{"formula": "monoclinic hafnium oxide", "sg": "P2_1/c", "case": "Co interstitial defect, spin state with total moment 2 μB for defect charge +1 and 1 μB for defect charge 0, metastable form of the defect at charge +1", "xc": "hybrid DFT (HSE06)", "configuration coordinate displacement ΔQ for the +1/0 transition [amu^½ Å]": 4.45, "largest shift in atomic position between the relaxed +1 and 0 charge states [Å]": 0.28}